Calculated properties

Measurements on unstrained AlN (wurtzite, P63mc) find a band gap of 6.0 eV (300 K). When AlN (+1.2% biaxial strain parallel to (0001)) is calculated with PBE+D4, the computed band gap is 4.01 eV.
When CrTiCN (R3m) is calculated with PET-OMat-S (machine-learned potential) (remark: not the ground state; without LO-TO splitting), the highest zone-center phonon is 666 cm-1.
When Sc2PBr (P4/mmm) is calculated with DFT-LDA, the volume is 17.5 Å³/atom.
When MoB2 (P63/mmc) is calculated with DFT (PBEsol), the lowest optical phonon at the zone centre (negative if imaginary) is 119.3 cm⁻¹.
We ran DFT (PBEsol) on CoIr2NiSi4 (Pm) (remark: doubtful: it includes the strain energy of another functional's geometry) and found that its formation energy is -0.64 eV/atom.
We ran PBE+U on LiV5Cu6O12 (C2) and found that its volume is 10.6 Å³/atom.
When NaLi2F3 (P-3m1) is calculated with SevenNet-l3i5 (machine-learned potential), the volume is 9.9 Å³/atom.
We ran DFT (PBE) on InCo3BiS2 (R-3m) (-1.5% biaxial strain in the (0001) plane) and found that its computed band gap is 0.00 eV.